orthorhombic TaRuAs (Pnma, #62) was studied in r2SCAN, where its Ta 5d projected DOS at the Fermi level (states/eV per Ta atom) equals 0.32, its Ru 4d projected DOS at the Fermi level (states/eV per Ru atom) equals 0.26, its As 4s projected DOS at the Fermi level (states/eV per As atom) equals 0.006 and its As 4p projected DOS at the Fermi level (states/eV per As atom) equals 0.031.

rhombohedral CoPt₂Cu (R-3m, #166) was studied in r2SCAN, where its Co 3d projected DOS at the Fermi level (states/eV per Co atom) equals 1.41, its Pt 5d projected DOS at the Fermi level (states/eV per Pt atom) equals 0.53 and its Cu 3d projected DOS at the Fermi level (states/eV per Cu atom) equals 0.12.

Ru2Ir3 (P21/m) was studied in r2SCAN, where its Ru 4d projected DOS at the Fermi level (states/eV per Ru atom) equals 0.99 and its Ir 5d projected DOS at the Fermi level (states/eV per Ir atom) equals 0.88.

Within r2SCAN, Ni2InSn (Pmm2) is found to have a Ni 3d projected DOS at the Fermi level (states/eV per Ni atom) of 0.69, an In 5s projected DOS at the Fermi level (states/eV per In atom) of 0.028, an In 5p projected DOS at the Fermi level (states/eV per In atom) of 0.28, a Sn 5s projected DOS at the Fermi level (states/eV per Sn atom) of 0.041 and a Sn 5p projected DOS at the Fermi level (states/eV per Sn atom) of 0.29.

orthorhombic Mg₂Au₂Zn (Immm, #71) was studied in r2SCAN, where its Au 5d projected DOS at the Fermi level (states/eV per Au atom) equals 0.065 and its Zn 3d projected DOS at the Fermi level (states/eV per Zn atom) equals 0.005.

Within r²SCAN+rVV10, tetragonal Ba₂Pd₄InBi₃ (P-4m2, #115) is found to have a Ba 5d projected DOS at the Fermi level (states/eV per Ba atom) of 0.57, a Pd 4d projected DOS at the Fermi level (states/eV per Pd atom) of 0.34, an In 5s projected DOS at the Fermi level (states/eV per In atom) of 0.11, an In 5p projected DOS at the Fermi level (states/eV per In atom) of 0.67, a Bi 6s projected DOS at the Fermi level (states/eV per Bi atom) of 0.046 and a Bi 6p projected DOS at the Fermi level (states/eV per Bi atom) of 0.62.

Within r2SCAN, Au6GaSb2 (C2/m) is found to have an Au 5d projected DOS at the Fermi level (states/eV per Au atom) of 0.10, a Ga 4s projected DOS at the Fermi level (states/eV per Ga atom) of 0.16, a Ga 4p projected DOS at the Fermi level (states/eV per Ga atom) of 0.35, a Sb 5s projected DOS at the Fermi level (states/eV per Sb atom) of 0.047 and a Sb 5p projected DOS at the Fermi level (states/eV per Sb atom) of 0.56.

Within r2SCAN, tetragonal Ti₂MnPt (P4/mmm, #123) is found to have a Ti 3d projected DOS at the Fermi level (states/eV per Ti atom) of 0.91, a Mn 3d projected DOS at the Fermi level (states/eV per Mn atom) of 0.72 and a Pt 5d projected DOS at the Fermi level (states/eV per Pt atom) of 0.33.